Computed values

With RPBE-D3//r2SCAN+rVV10, we obtain for ZrCp(NMe2)3 adsorbed on fluorinated α-Al2O3(0001), with 15.3 bridging F per nm² (intact molecule, surface coverage 0.73 nm^-2) (remark: not checked against measurements) an adsorption energy E_ads (negative = exothermic) of -0.64 eV.